Computed values

- ZnIn2S4, Cu substituting for Zn in a sheet, under +1.2% of biaxial strain in its plane, 1 in 4: PBE+D3 (remark: doubtful: the moment doesn't fit the electron count, so bands are partly filled on this k-mesh) net spin moment of the cell 0.777 μB, largest spin moment on one atom 0.241 μB
- gallium monoarsenide: DFT (PBEsol) computed widest gap near the Fermi level 0.380 eV, computed gap between filled and empty levels 0.380 eV; vs experiment: band gap 1.42 eV (300 K, bulk)
- CNTi4(100) (No. 119), film 6.2 angstroms in thickness: vdW-DF-cx computed band gap 0.00 eV
- Cu2ScZr (No. 123): DFT (PBEsol) lattice constant a 3.176 Å, lattice constant c 6.577 Å, density 6.590 g/cm³, mean distance to the nearest neighbour 2.771 Å, shortest distance between two atoms 2.758 Å
- CGe3(11-20) (No. 160), film 7.3 angstroms in thickness: DFT (PBE) ionization energy 4.25 eV
- Al6MoTi (No. 12): PET-OMAD-S (machine-learned potential) volume 15.1 Å³ per atom
- galena (PbS) (Fm-3m), (001) surface, 14.8 Å film: DFT (PBEsol) ionization energy 4.27 eV; vs experiment: PbS (Fm-3m): ionisation energy 5 eV (photoemission threshold)
- C2SiTa (No. 156), with +1.5% equibiaxial strain parallel to (0001) in the ordered crystal's frame: DFT (PBE) lattice constant a 3.270 Å, lattice constant c 10.91 Å
- 3R-MoSSe, 2D form, 1-layer slab: SCAN (remark: doubtful) ionization energy 6.23 eV
- CdO (F-43m), (110) surface, 7.3 Å film: hybrid DFT (HSE06) computed smallest direct gap 1.751 eV; vs experiment: bulk CdO (Fm-3m): smallest direct gap 2.28 eV
- C3HfNbTa (No. 156), Zr replacing Ta, 1 of 4 replaced: DFT (r2SCAN) lattice constant a 3.213 Å, lattice constant c 7.864 Å, mean distance from the doped site to its 6 nearest neighbours 2.295 Å, change in volume per atom 1.240 %
- Si4TaTi(010) (No. 11), film 5.3 angstroms in thickness: RPBE work function 4.28 eV